Computed values

With PBE+D3(BJ), we obtain for a sheet of ZrVAs2Cl2 (Pm) (1 layer) a magnetization M of 0.16 Bohr magnetons per atom. Calculations on a (001)-oriented surface of Cu2Sb-type AlMnGe (17.5 Å thin film) with DFT-LDA yield a magnetization M of 0.63 Bohr magnetons per atom. Calculations on CoFeMg$_{9}$Ca (P-6m2) with revPBE yield a magnetization M of 0.25 Bohr magnetons per atom. Calculations on rhombohedral MgCuO3 (R-3) with DFT (PBE) yield a magnetization M of 0.20 Bohr magnetons per atom. With DFT (PBE), we obtain for a (10-11)-oriented surface of Cu$_{3}$Ni$_{2}$ (R-3m) (4.4 Å thin film) a magnetization M of 0.18 Bohr magnetons per atom. With DFT-LDA, we obtain for L12 FePd$_{3}$ a magnetization M of 1.07 Bohr magnetons per atom. Measurements on it find a saturation moment per atom of 1.09 μB (Cu3Au type, 0 K, ordered state). Calculations on FeMnSSe (R3m) with DFT-LDA yield a magnetization M of 1.21 Bohr magnetons per atom. Calculations on a (111)-oriented surface of bcc Fe (Im-3m) (12.2 Å thin film) with DFT (PBE) yield a magnetization M of 2.38 Bohr magnetons per atom. With DFT (r2SCAN), we obtain for a (110)-oriented surface of Ni$_{3}$Co$_{2}$Fe (P4mm) (5.2 Å thin film) a magnetization M of 1.50 Bohr magnetons per atom. Calculations on a (11-20)-oriented surface of Co$_{3}$Si$_{2}$ (P-6m2) (5.6 Å thin film) with r2SCAN+rVV10 yield a magnetization M of 0.58 Bohr magnetons per atom. Calculations on a slab model of the (10-10) surface of Co (thickness ≈ 11 Å, Rh substituted for the outermost Co) with DFT (PBE) yield a magnetization M of 1.50 Bohr magnetons per atom. Calculations on a 2D form of CrSnTe$_{3}$ with DFT (PBE) yield a magnetization M of 0.60 Bohr magnetons per atom. Calculations on ZrCrN2 (P-6m2) with TPSS yield a magnetization M of 0.45 Bohr magnetons per atom. Calculations on a (110)-oriented surface of NiPdCo (I4mm) (9.2 Å thin film) with DFT (PBE) yield a magnetization M of 0.98 Bohr magnetons per atom. Calculations on the (010) surface of CrF2 (P21/c) (11.6 Å film) with PBEsol+U yield a magnetization M of 1.33 Bohr magnetons per atom. With DFT (PBE), we obtain for a (10-10)-oriented surface of hcp Ni (17.2 Å thin film) a magnetization M of 0.65 Bohr magnetons per atom. With DFT-LDA, we obtain for a (11-20)-oriented surface of BiMn (P6$_{3}$/mmc) (4.2 Å thin film) a magnetization M of 1.50 Bohr magnetons per atom. Calculations on Co4Pt2Ni (C2/m) with DFT (PBEsol) yield a magnetization M of 1.17 Bohr magnetons per atom. With vdW-DF-cx, we obtain for rock-salt NiO (remark: not the ground state) a magnetization M of 0.75 Bohr magnetons per atom. With DFT-LDA, we obtain for a (110)-oriented surface of CuNi$_{2}$Ir (Pmmm) (4.2 Å thin film) a magnetization M of 0.35 Bohr magnetons per atom. Calculations on Co$_{3}$FeTi$_{4}$ (Im-3m) with DFT (PBEsol) yield a magnetization M of 0.27 Bohr magnetons per atom. Calculations on a (001)-oriented surface of FeSr$_{2}$O$_{4}$ (I4/mmm) (18.7 Å thin film) with DFT (PBE) yield a magnetization M of 0.47 Bohr magnetons per atom. With DFT (PBEsol), we obtain for a slab model of the (100) surface of Ni$_{3}$Fe$_{2}$ (~7 Å thick ({211} of the parent cubic lattice)) a magnetization M of 1.50 Bohr magnetons per atom. With DFT (PBE), we obtain for a (100)-oriented surface of CoZrH$_{3}$ (Cmcm) (7.1 Å thin film) a magnetization M of 0.16 Bohr magnetons per atom. Calculations on a (11-20)-oriented surface of CoRh (R-3m) (7.8 Å thin film) with DFT (PBEsol) yield a magnetization M of 1.15 Bohr magnetons per atom. Calculations on a (11-20)-oriented surface of NiPtCo (P3m1) (6.6 Å thin film) with DFT (PBE) yield a magnetization M of 1.03 Bohr magnetons per atom. Calculations on CoIr (P4/mmm) with DFT (r2SCAN) yield a magnetization M of 1.40 Bohr magnetons per atom. Calculations on a 2D form of Fe$_{4}$SeTe$_{3}$ (Amm2) (layer count 1) with DFT-LDA yield a magnetization M of 0.93 Bohr magnetons per atom. Calculations on a (001)-oriented surface of Cr$_{3}$Se$_{4}$ (C2/m) (11.2 Å thin film) with DFT-LDA yield a magnetization M of 1.36 Bohr magnetons per atom. With DFT (PBE), we obtain for a (100)-oriented surface of CuCo (C2/m) (16.5 Å thin film) a magnetization M of 0.81 Bohr magnetons per atom. With DFT (PBE), we obtain for the (110) surface of Fe4Ni (I4/m) (9.0 Å film) a magnetization M of 2.35 Bohr magnetons per atom. Calculations on a (110)-oriented surface of CoRuTaTi (P4mm) (4.4 Å thin film) with DFT (PBE) yield a magnetization M of 0.00 Bohr magnetons per atom.